BaTlP [Pnma, no. 62] | DFT-r2SCAN | calculated bandgap 1.0 eV
CsTlZrSe3 [P21/c], temperature: 300 | Boltzmann equation in PET-MAD, on a structure that the potential relaxed and DFT didn't | average lattice thermal conductivity at 300 K from the Boltzmann transport equation with a machine-learned potential 0.46 W/m-K | highest principal lattice thermal conductivity at 300 K from the Peierls–Boltzmann equation with a machine-learned force field 0.98 W/m-K | lowest principal lattice thermal conductivity (LTC) at 300 K from a phonon BTE calculation with a machine learning potential (MLP) 0.20 W/m-K | lattice thermal conductivity anisotropy ratio κ$_{max}$/κ$_{min}$ at 300 K (BTE, machine-learned potential) 4.88 | mean phonon thermal conductivity κ$_{ph}$ at 300 K for isotopically pure material (Boltzmann transport, machine-learned force field) 0.47 W/m-K | mean relative phonon linewidth at 300 K (BTE, machine-learning potential) 7.30 %
(210) B27 hafnium monoboride surface | DFT-r2SCAN | specific surface energy 2.6 J m⁻²
calcium pyrotantalate [Imma, no. 74] | DFT-HSE06 | E$_{f}$ -3.1 eV per atom